GaN (hexagonal, P63mc) with 2.78% Te occupancy on the N site (1.2×10²¹ cm⁻³), periodic array of neutral dopants, at the undoped r2SCAN lattice, no spin-orbit coupling
functional: HSE06 on r²SCAN geometries
remark: this method missed its lab check
optical effective mass along the c axis (undoped host, rigid bands, same electron concentration): 0.413 m_0
Drude effective mass transverse to the c axis of the dopant-free host with the same number of electrons in rigid bands: 0.465 m_0